First-principles data

F at the Σ3 (111)[1-10] symmetric tilt grain boundary of bcc Mo, one solute atom per 0.69 nm²; RPBE (remark: only its sign in r2SCAN was checked against measurements); ΔW<sub>sep</sub> per solute atom (Rice-Wang), as-cleaved solute site, negative for embrittlement -3.27 eV
C segregated at the Σ5 (210)[001] symmetric tilt grain boundary in fcc Cu, one solute atom per 0.86 nm²; RPBE (remark: only its sign in r2SCAN was checked against measurements); effect of solute on work of separation, per solute atom, Rice-Wang (positive = cohesion-enhancing, negative = embrittling), ground-state solute site on either fracture surface 0.03 eV
Al at the Σ7 (21-30)[0001] symmetric tilt grain boundary in hcp Ru, one solute atom per 0.61 nm²; DFT-PBEsol (remark: only its sign in r2SCAN was checked against measurements; the host has moments that may be an artifact); ΔW<sub>sep</sub> per solute atom (Rice-Wang), as-cleaved solute site, negative for embrittlement -0.34 eV